Within DFT (r2SCAN), tetragonal ZnS (#136) is found to have a shear modulus G of 22 GPa and a modulus of elasticity in tension of 61 GPa. Experimentally, ZnS (phase not stated) has a Young's modulus of 74.5 GPa (CVD). Experimentally, ZnS (β, F-43m) has a shear modulus of 31.2 GPa.
Within DFT (r2SCAN), orthorhombic LuPd2Au2 (#65) is found to have a computed bandgap energy of 0.00 eV.
Within r2SCAN+rVV10, orthorhombic YIn11N12(110) (#26) is found to have a surface energy per unit area of 1.69 J m-2.
Within hybrid DFT (HSE06), trigonal PbHgSe2 (#156) is found to have a computed min. direct gap of 1.10 eV.
CoMoTe4 (P63/mmc) was studied in phonons alone in r2SCAN, at 300 K, where its electron MFP at 300 K from r²SCAN equals 2.0 nm.
Within DFT (PBEsol), cubic RuRhAl2 (#225) is found to have a ΔHf of -0.90 eV/atom.
triclinic Cs4Te3SeS2 (#1) was studied in an optimally tuned hybrid (PBE-based, with a spin-orbit correction), where its computed optimally tuned hybrid-functional separation between the lowest direct gap and the fundamental gap equals 0.06 eV.
Within DFT (r2SCAN), hexagonal FeBe3Al2 (#194) is found to have a cell volume per atom of 10.5 Å³/atom.
Within hybrid DFT (HSE06), rhombohedral LaScN2 (#166) is found to have a total magnetic moment per atom of 0.00 μB per atom.
CsTlCu2O2 (P-4) (temperature: 300) was studied in Boltzmann equation in PET-MAD, on a structure that the potential relaxed and DFT didn't, where its ratio of coherences' conductivity κC to total lattice thermal conductivity at 300 K (Boltzmann equation, machine-learned force field) equals 48.00 %, its MLIP-BTE ratio of four-phonon to total scattering for heat-conducting modes at T = 300 K equals 16.0 %, its phonon mean-free-path at a normalised accumulated thermal conductivity of 0.5 at 300 K (Peierls–Boltzmann equation, ML interatomic potential) equals 2.1 nm, its lattice thermal conductivity along the a axis at 300 K from the Boltzmann transport equation with a machine learning interatomic potential equals 0.40 W/(m·K), its b-axis lattice thermal conductivity at 300 K (machine-learned interatomic potential, phonon BTE) equals 0.40 W/(m·K) and its lattice thermal conductivity κL in the c direction at 300 K from the phonon BTE with a machine learning interatomic potential equals 0.35 W/(m·K).
Within DFT (r2SCAN), monoclinic SmB3O6 (#15) is found to have a ΔHf of -2.96 eV/atom.
tetragonal Cd2SnGeP4 (#82) was studied in r2SCANh, where its computed bandgap energy equals 1.53 eV.
rhombohedral Sn2SeS(11-20) (#160) was studied in DFT (r2SCAN) (remark: perhaps lowered by a distortion), where its surface energy per unit area equals 0.18 J m-2.
Mg2(NO3)(OH)3 (P21) was studied in r2SCAN+rVV10, where its bulk modulus B equals 43 GPa.
Within PBEsol, with the gap widened to HSE06's, trigonal In2GaAlTe4 (#156) (carriers: holes) is found to have an ε∞ (scissor-corrected to the HSE06 gap) of 7.5 and a static relative permittivity εr with the bandgap opened to match HSE06 of 9.4.
Within r2SCAN+U+rVV10, orthorhombic KFeSiO4 (#33) is found to have a total magnetic moment per atom of 0.00 μB per atom.